## thermal Ir ALD on Ir(111) (IrF6/purge/AlH3(N(CH3)3)/purge), doses: 10 Pa for 2 s then 100 Pa for 10 s, with 5 s purges
a mean-field microkinetic model on RPBE//rev-vdW-DF2 (worse than guessing on published processes) results
remark: this model missed its lab check; no growth of Ir; that may be false, as this functional puts deposition too far uphill; the co-reactant alone keeps depositing its own metal; the outcome rests on a by-product's vapour pressure, which is very unsure
net growth per cycle (GPC) of Ir at 200 °C: 0.00 atoms/nm²

## thermal ALD of IrSi on Si-terminated IrSi(011) (axes b < a < c) from Ir(Me-amd)(CO)2, then SiCl4, then H2, doses: 10 Pa for 2 s then 100 Pa for 10 s then 100 Pa for 10 s, with 5 s purges, Me-amd: N,N'-dimethylacetamidinate
a mean-field microkinetic model on optB88-vdW//rev-vdW-DF2 (worse than guessing on published processes) results
remark: this model missed its lab check; growth from the precursor alone may be false; the precursor already loosens a ligand as it lands; the model has no sink for the precursor's carbon, so any that stays limits growth; no growth of IrSi, with solid C favoured; that may be false, as this functional puts deposition too far uphill; not yet steady
net growth per cycle (GPC) of Ir at 100 °C: 0.00 atoms/nm²
net growth per cycle (GPC) of Si at 100 °C: 0.00 atoms/nm²